At the PBE0-D3(BJ) on r2SCAN+rVV10 geometries level, the reaction Si-Si + H2O → Si-OH + H-Si of one molecule with one Si-Si bond in non-crystalline SiOₓ of composition x = 1.75 (Si40O70 cell) (at one 2.35 Å bond picked for a low product and as typical, with the attacked Si bonded to 3 O and 1 Si, and the leaving Si to 3 O and 1 Si at angles of 102°, 103° and 132° to the bond) (remark: barely checked against measurements; the glass is a bond-switching model; other bonds change too; probably about 0.2 eV too low, to judge by coupled cluster on molecules) shows a saddle-point energy (isolated molecule + pristine glass taken as zero) of 1.99 eV and a barrier to reaction from the molecule's energetically most favourable state beside the bond of 2.52 eV.

At the optB88-vdW//r2SCAN+rVV10 level, the reaction HfCp2Me2 → C12H15Hf* + H* (by C-H scission; HfCp2Me2 = bis(cyclopentadienyl)dimethylhafnium) at a full inhibitor layer of pyridine (bound by pyridine → pyridine*; 2.5 per nm²), less one molecule per cell, on bare Ru(0001) (1.57 nm² cell) (remark: not checked against measurements) shows an energy of the transition state with respect to the separated reactants of -0.88 eV, an activation energy from the adsorbed state of 0.41 eV, a TS energy on the inhibited surface relative to that on the uninhibited surface, each at its best site of 0.09 eV and a reaction energy to the adsorbed products, relative to the separated reactants of -1.76 eV.

According to rev-vdW-DF2//r2SCAN+rVV10, the reaction Mo(NMe2)4 → C8H23MoN4* + H* (by C-H scission; Mo(NMe2)4 = tetrakis(dimethylamido)molybdenum) at a full inhibitor layer of butanethiol (bound by BuSH → C4H9* + S* + ½ H2; 2.7 per nm²), less one molecule per cell, on bare W(110) (1.48 nm² cell) (remark: not checked against measurements; an unconfirmed saddle) has an energy of the transition state with respect to the separated reactants of -0.42 eV and a TS energy on the inhibited surface relative to that on the uninhibited surface, each at its best site of 3.40 eV.

At the rev-vdW-DF2//r2SCAN+rVV10 level, the reaction O-H* + Ru(PhEt)(Et-chd) → O-Ru(PhEt)(Et-chd·H)* (Ru(PhEt)(Et-chd) = (1-ethyl-1,4-cyclohexadiene)(ethylbenzene)ruthenium) at a full inhibitor layer of (dimethylamino)trimethylsilane (bound by SiMe3(NMe2) + H* → SiC3H9* + C2H7N; 0.7 per nm²) on methylated amorphous SiO2 (a model of SiOCH), with 2.8 Si-CH3 and 1.4 OH per nm² (1.45 nm² cell) (remark: not checked against measurements; a spectator ligand has slipped on or left its metal; one patch of a glass that a learned potential made; the slab may have a lower form) shows an energy of the transition state with respect to the separated reactants of 1.43 eV and a TS energy on the inhibited surface relative to that on the uninhibited surface, each at its best site of 0.88 eV.

At the HSE06-D3(BJ)//r2SCAN+rVV10 level, the reaction Mo(CO)6 → Mo(CO)5* + CO at a full inhibitor layer of ethanol (bound by EtOH + OH* → C2H5O* + H2O; 5.4 per nm²) on OH-terminated amorphous Al2O3 (7.2 OH nm⁻²) (1.11 nm² cell) (remark: not checked against measurements; a higher saddle may lie on the way; a surface atom is drawn up, over an unknown barrier; an unconfirmed saddle; one patch of a glass that a learned potential made; the slab has a lower form) shows an energy of the transition state with respect to the separated reactants of 2.38 eV and an activation energy from the adsorbed state of 2.99 eV.

At the HSE06-D3(BJ)//r2SCAN+rVV10 level, the reaction Ru(EtCp)* + H2 → RuH(EtCp)* + H* (with that H on an atom that held the fragment) on amorphous Si3N4 with 4.3 NH2 and 4.3 NH per nm², carrying the product of N-H* + Ru(EtCp)2 → N-Ru(EtCp)* + EtCpH (1.16 nm² cell) (remark: not checked against measurements; its edge-sharing tetrahedra may be unusually reactive; one patch of a glass that a learned potential made; the precursor's own reaction is doubtful; the reference surface relaxed to a lower form; the slab has a lower form) shows an energy of the transition state with respect to the separated reactants of 0.21 eV and a reaction energy to the adsorbed products, relative to the separated reactants of -0.57 eV.

At the r2SCAN+rVV10 level, the reaction MoCl5 → MoCl5* (between the inhibitors) at a full inhibitor layer of butanethiol (bound by BuSH → C4H9S* + ½ H2; 6.1 per nm²), less one molecule per cell, on Cu (111), bare (1.48 nm² cell) (remark: not checked against measurements; the top may be a constrained point on the way into the layer) shows an energy of the transition state with respect to the separated reactants of -1.52 eV.

According to rev-vdW-DF2//r2SCAN+rVV10, the reaction [C5H7O2]* + MoCp2H2 → H* + [C5H7O2]MoH(C5H5)2* (MoCp2H2 = bis(cyclopentadienyl)dihydridomolybdenum) at a full inhibitor layer of acetylacetone (enol) (bound by Hacac → C5H7O2* + ½ H2; 3.4 per nm²), less one molecule per cell, on bare TiN(100) (1.78 nm² cell) (remark: not checked against measurements; from a constrained structure, not a true saddle; the constraint may raise the top) has an energy of the transition state with respect to the separated reactants of 2.82 eV and an activation energy from the adsorbed state of 3.26 eV.

At the rev-vdW-DF2//r2SCAN+rVV10 level, the reaction O-H* + HfCl4 → O-HfCl3* + HCl at a full inhibitor layer of benzenethiol (bound by PhSH + OH* → C6H5S* + H2O; 4.2 per nm²) on OH-terminated amorphous HfO2 (6.7 OH nm⁻²) (1.19 nm² cell) (remark: not checked against measurements; from a constrained structure, not a true saddle; one patch of a glass that a learned potential made; other bonds change too) shows an energy of the transition state with respect to the separated reactants of 1.51 eV, an activation energy from the adsorbed state of 1.81 eV and a TS energy on the inhibited surface relative to that on the uninhibited surface, each at its best site of 2.82 eV.

According to HSE06-D3(BJ)//r2SCAN+rVV10, the reaction Ru(acac)2(CO)2 → Ru(acac)(CO)2* + acac* (Ru(acac)2(CO)2 = bis(acetylacetonato)dicarbonylruthenium) on amorphous Ta2O5 with 4.7 OH per nm² (1.27 nm² cell) (remark: r2SCAN+rVV10 missed its lab check on barriers; from a constrained structure, not a true saddle; one patch of a glass that a learned potential made; the slab has a lower form) has an energy of the transition state with respect to the separated reactants of -0.12 eV.

According to PBE0-D3(BJ) on r2SCAN+rVV10 geometries, the reaction Si-C + H2 → Si-H + H-C of one molecule with one Si-C bond in hydrogen-free a-SiOC containing 9 at.% carbon (Si42C10O64 cell) (lowest found in a search over such bonds) (remark: barely checked against measurements; the glass is a bond-switching model; probably about 0.2 eV too low, to judge by coupled cluster on molecules) has a saddle-point energy (isolated molecule + pristine glass taken as zero) of 1.44 eV.

According to r2SCAN+rVV10, the reaction Mo(CO)6 → Mo(CO)5* + CO* on Mo (110), bare (1.12 nm² cell) (remark: this method missed its lab check on barriers; a higher saddle may lie on the way) has an energy of the transition state with respect to the separated reactants of -5.31 eV.

At the r2SCAN+rVV10 level, the reaction Mo(C6H6)2 → Mo(C6H6)* + C6H6 on Cu2O(100) with 5.6 bridging OH per nm² (a model of copper's native oxide) (1.43 nm² cell) (remark: this method missed its lab check on barriers; a higher saddle may lie on the way; a lower path may exist; a structure isn't fully relaxed; an unconfirmed saddle; its electronic state is in doubt) shows an energy of the transition state with respect to the separated reactants of 0.72 eV.

According to rev-vdW-DF2//r2SCAN+rVV10, the reaction O-H* + MoO2Cl2 → O-MoO2Cl* + HCl at a full inhibitor layer of bis(dimethylamino)dimethylsilane (bound by SiMe2(NMe2)2 + H* → SiC4H12N* + C2H7N; 2.3 per nm²), less one molecule per cell, on hydroxylated m-ZrO2(-111) surface (4.5 bridging OH/nm²) (1.33 nm² cell) (remark: not checked against measurements; from a constrained structure, not a true saddle; the true top may be higher) has an energy of the transition state with respect to the separated reactants of -1.75 eV, an activation energy from the adsorbed state of 0.59 eV and a TS energy on the inhibited surface relative to that on the uninhibited surface, each at its best site of -0.04 eV.

According to optB88-vdW//r2SCAN+rVV10, the reaction O-[C6H11]* + MoCl5 → O-MoCl4* + [C6H11]Cl at a full inhibitor layer of 3-hexyne (bound by hexyne + H* → C6H11*; 2.7 per nm²) on amorphous MoO3 with 4.1 OH/nm² (model of the native oxide on Mo) (1.46 nm² cell) (remark: not checked against measurements; a structure isn't fully relaxed; from a constrained structure, not a true saddle; one patch of a glass that a learned potential made) has an energy of the transition state with respect to the separated reactants of 1.96 eV and an activation energy from the adsorbed state of 2.91 eV.

According to rev-vdW-DF2 on r2SCAN+rVV10 geometries, the reaction Si-O + HF → Si-F + H-O of one molecule with one Si-O bond in organosilicate glass (SiCOH) with two methyl groups to three Si (modelled as Si27C18O45H54) (lowest found in a search over such bonds) (remark: barely checked against measurements; the glass is a bond-switching model; probably about 0.2 eV too low, to judge by coupled cluster on molecules) has a saddle-point energy (isolated molecule + pristine glass taken as zero) of 0.57 eV.

At the r2SCAN on r2SCAN+rVV10 geometries level, the reaction Si-O + HF → Si-F + H-O of one molecule with one Si-O bond in methylated silica glass (SiCOH) with three Si atoms per methyl group (simulation cell Si30C10O55H30) (at one 1.6 Å bond picked as typical, with the attacked Si bonded to 4 O, and the leaving O to 2 Si at an angle of 164° to the bond) (remark: barely checked against measurements; the glass is a bond-switching model; probably about 0.2 eV too low, to judge by coupled cluster on molecules; the highest of 2 saddles; a higher saddle may lie on the way) shows a saddle-point energy (isolated molecule + pristine glass taken as zero) of 1.08 eV and a barrier to reaction from the molecule's energetically most favourable state beside the bond of 1.42 eV.

According to optB88-vdW//r2SCAN+rVV10, the reaction Ru(tmm)(CO)3 → Ru(tmm)(CO)2* + CO* (and then CO leaves to the gas; Ru(tmm)(CO)3 = tricarbonyl(trimethylenemethane)ruthenium) on disordered RuO2 layer on Ru(0001), with 3.8 OH per nm² (a model of ruthenium's native oxide) (1.57 nm² cell) (remark: r2SCAN+rVV10 missed its lab check on barriers; its electronic state is in doubt; one patch of a glass that a learned potential made) has an energy of the transition state with respect to the separated reactants of 0.22 eV.

According to PBE0-D3(BJ) on r2SCAN+rVV10 geometries, the reaction Si-O + NH3 → Si-NH2 + H-O of one molecule with one Si-O bond in fluorosilicate glass (SiOF) with 7% F (modelled as Si36F8O68) (mean over 3 typical bonds) (remark: barely checked against measurements; the glass is a bond-switching model; probably about 0.2 eV too low, to judge by coupled cluster on molecules) has a saddle-point energy (isolated molecule + pristine glass taken as zero) of 1.52 eV.

At the rev-vdW-DF2 on r2SCAN+rVV10 geometries level, the reaction Si-H + H2O → Si-OH + H2 of one molecule with one Si-H bond in a-SiN:H with 20 at.% H (Si44N62H26 model) (mean over 3 typical bonds) (remark: barely checked against measurements; the glass is a bond-switching model; probably about 0.2 eV too low, to judge by coupled cluster on molecules) shows a saddle-point energy (isolated molecule + pristine glass taken as zero) of 1.54 eV and a barrier to reaction from the molecule's energetically most favourable state beside the bond of 2.18 eV.